formula, symmetry, system, theory, remark, ΔE_sub [eV]
LT-TiPtGe, -, "In replacing Ge (InGe), substitution level 1/8", MACE-MPA-0 (machine-learned potential), -, 0.80
YB₂C₂, "P4/mbm, no. 127", "Cl replacing B (ClB), substitution level 1/16", RPBE, doubtful: it includes the strain energy of another functional's geometry, 5.60
Y₂ScInN₄, "I-4m2, no. 119", "C replacing N (CN) (next to 1 In, 2 Sc and 3 Y), substitution level 1/16", MACE-MPA-0+D3(BJ) (machine-learned potential), -, 3.43
Ta₂CN, "Pmma, no. 51", "O replacing N (ON), substitution level 1/8", RPBE, doubtful: it includes the strain energy of another functional's geometry, -1.25
NaLiNb₂O₆, "R3, no. 146", "Pb replacing Li (PbLi), substitution level 1/4", MACE-MPA-0+D3(BJ) (machine-learned potential), -, 2.07
PtCuAl₄, "I422, no. 97", "Si replacing Al (SiAl), substitution level 1/16", PET-OMat-S (machine-learned potential), -, 0.39
AgCrSSe, "R3m, no. 160", "As replacing Se (AsSe), substitution level 1/7", PBE, -, 1.01
AlGa₃P₄, "P-43m, no. 215", "Si replacing Al (SiAl), substitution level 1/4", WC, doubtful: it includes the strain energy of another functional's geometry, 1.72
Li₂HfWO₆, "R3, no. 146", "Pt replacing Li (PtLi) (3-fold site), substitution level 1/8", PBEsol, doubtful: it includes the strain energy of another functional's geometry, 6.89
ZrSeTe, "P-6m2, no. 187", "Sb replacing Se (SbSe), substitution level 1/8", r2SCAN+rVV10, doubtful: it includes the strain energy of another functional's geometry, 1.85
Sr₃Si₂Sb₄, "C2/c, no. 15", "S replacing Sb (SSb) (next to 1 Si), substitution level 1/16", PET-OMAD-S+D3(BJ) (machine-learned potential), -, -1.92
GeBi4Te7, P-3m1, "Sb substituting for Te (site 2 of 4), 1 in 21", r2SCAN+rVV10, doubtful: it includes the strain energy of another functional's geometry, 1.28
Mg3ZnO4, Pm-3m, "Ag substituting for Zn, 1 in 4", r²SCAN, doubtful: it includes the strain energy of another functional's geometry, 3.95
Sb₂Se₂Te, -, "Br replacing Te (BrTe) in a sheet, substitution level 1/7", PBE, -, -0.41
HfTi₃O₈, "C222, no. 21", "N replacing O (NO) (site 2 of 3), substitution level 1/24", PBEsol, -, 5.07
BeCd₃Zn₂S₆, "P3m1, no. 156", "Al replacing Cd (AlCd) (site 1 of 3), substitution level 1/9", PET-OMat-S (machine-learned potential), -, -0.55
Ga₃Al₂As₄Sb, "Cm, no. 8", "Si replacing Ga (SiGa) (site 3 of 3), substitution level 1/9", PBEsol, doubtful, 1.13
LaCu2Ge2, I4/mmm, "Zn substituting for Ge, 1 in 10", PET-MAD-S 1.6 (machine-learned potential), -, 0.67
SrHfSb₂, "R-3m, no. 166", "Se replacing Sb (SeSb), substitution level 1/14", PBEsol, -, -1.37
WMo₃S₃Se₅, "P3m1, no. 156", "Cl replacing S (ClS) (site 3 of 3), substitution level 1/9", LAK, doubtful: it includes the strain energy of another functional's geometry, 0.92
NbRh, P4/mmm, "Zr substituting for Nb, 1 in 16", LDA, doubtful: it includes the strain energy of another functional's geometry, -0.48
Mg₂AlIn, "P2/m, no. 10", "Zn replacing Al (ZnAl), substitution level 1/8", PBE, doubtful: it includes the strain energy of another functional's geometry, -0.11
MnFeAuAl, F-43m, "Co substituting for Au, 1 in 8", PET-OMat-S (machine-learned potential), -, -0.40
MgB₂TiO₆, "R-3, no. 148", "Sb replacing Ti (SbTi), substitution level 1/4", MACE-MPA-0 (machine-learned potential), -, 5.20